Computed values

compound & symmetry & system & method & result \\
\hline
Ru$_{2}$RhAl$_{3}$ & Cmmm & - & DFT-PBEsol & average volume per atom 13.1 A^3/atom \\
Sr$_{3}$Ca$_{3}$SnS$_{8}$ & R$\bar{3}$m & +1.5% uniaxial deformation along [11$\bar{2}$0] & DFT-HSE06 & theoretical bandgap 2.07 eV \\